DFT results

Ga₃AsSb₂ (112̄0) (space group P3m1, No. 156), 8.5 Å film by GGA-PBE => EA 3.74 eV
monoclinic LaTaO₄ (001), 11.4 Å film by LDA => EA 2.07 eV
intermetallic EuMg₂Bi₂ (0001) (space group P3̄m1, No. 164), 15.3 Å film by r²SCAN+D4 => EA 2.93 eV
Ga₄SeS₃ (space group Cm, No. 8), 2D sheet, 2 layers by PBE0@PBE (remark: doubtful) => EA 3.27 eV